Calculated properties

Compound & Symmetry & System & Theory & Remark & Vacuum work function [eV] \\
\hline
ZrAuIn & - & (10-10)-oriented film, slab thickness of about 12 Å, indexed in the ordered cell, Au atoms nearest the surface replaced with Ag & optB88-vdW & - & 4.10 \\
CdPSe2S & - & Sb_Se in a sheet, site fraction 1/12 & r2SCAN & doubtful & 5.58 \\
Ca3Mg4 & I4/mmm & (110) facet, 7.9 Å thick & PBEsol & - & 3.22 \\
V5Al4 & I4/mmm & (110) facet, 18.4 Å thick & PBEsol & - & 4.68 \\